ZnSe, chlorine substitutional on selenium, charge +1, atom: Se with 4 Zn at 2.41 to 2.48 Å, 4.0 Å from the defect by r²SCAN => ground-state Bader charge of Se -0.79 e, Se Bader charge variation ΔQ with respect to the perfect lattice 0.01 e